* WPt5 (1 0 0) surface (Cmmm, #65), 7.8 Å slab: r²SCAN+SOC near-Fermi-level density of states (DOS, window half-width ≈ 0.2 eV) 0.807 states/eV per atom
* Ru2CuAl3 (Cmmm, #65): r²SCAN near-Fermi-level density of states (DOS, window half-width ≈ 0.2 eV) 0.299 states/eV per atom
* CaCuAl (1 0 0) surface (Pnma, #62), 3.5 Å slab: HSE06 (remark: doubtful) near-Fermi-level density of states (DOS, window half-width ≈ 0.2 eV) 0.433 states/eV per atom
* full-Heusler TiNi2Sn (1 1 0) surface, 6.4 Å slab: GGA-PBEsol near-Fermi-level density of states (DOS, window half-width ≈ 0.2 eV) 0.992 states/eV per atom
* Ba4Sr3Ca2 (0 1 0) surface (C2/m, #12), 10.0 Å slab: vdW-DF3-opt2 near-Fermi-level density of states (DOS, window half-width ≈ 0.2 eV) 1.474 states/eV per atom
* La3PdSn3Ge2 (10-10) surface (P-62m, #189), 19.8 Å slab: r²SCAN (remark: doubtful: the cells may differ in a second way, such as a distortion that only some of them made, so their differences needn't come from the stated change) near-Fermi-level density of states (DOS, window half-width ≈ 0.2 eV) 0.404 states/eV per atom
* AsTe2 (P-3m1, #164): HISS near-Fermi-level density of states (DOS, window half-width ≈ 0.2 eV) 0.574 states/eV per atom
* Ta2CrS6 (C2/m, #12): r²SCAN+D3(BJ) near-Fermi-level density of states (DOS, window half-width ≈ 0.2 eV) 0.263 states/eV per atom, spin polarisation in the vicinity of the Fermi level -47.89 %, maximum atom-resolved spin moment 2.649 μB
* SrYGa4 (1 0 0) surface (I-4m2, #119), 4.2 Å slab: HSE06 near-Fermi-level density of states (DOS, window half-width ≈ 0.2 eV) 0.515 states/eV per atom
* HfPt8 (1 0 0) surface (I4/mmm, #139), 12.6 Å slab: GGA-PBEsol near-Fermi-level density of states (DOS, window half-width ≈ 0.2 eV) 1.120 states/eV per atom
* BaGa2Si2 (Cmcm, #63): rev-vdW-DF2 near-Fermi-level density of states (DOS, window half-width ≈ 0.2 eV) 0.163 states/eV per atom
* LaIrRhSnP (1 0 0) surface (P4/nmm, #129), 4.1 Å slab: LDA near-Fermi-level density of states (DOS, window half-width ≈ 0.2 eV) 0.634 states/eV per atom